Calculated properties

| Crystal | Case | Theory | Remark | Fermi-level-independent charge state in the band gap of amorphous In$_2$O$_3$ [e] |
|---|---|---|---|---|
| Al_In defect near the interface between amorphous HfO$_2$ and the amorphous In$_2$O$_3$ beneath it | within non-crystalline In$_2$O$_3$, 6.7 Å from interface no. 1 | DFT-HSE06 | one site in one model; shallow levels aren't counted | 0.00 |